Simulation summary

Ca2YCu3Ge3 (No. 189); DFT (PBE); cell volume per atom 19.8 A^3/atom
LiMnRuBr6 (No. 10); r2SCAN+U+rVV10; magnetic moment per atom 0.44 μ_B/atom
Mg2NbN3 (No. 36); HSE06 hybrid DFT; theoretical electronic band gap 3.80 eV
TiTc2O6 (No. 136); r2SCAN meta-GGA; magnetic moment per atom 0.00 μ_B/atom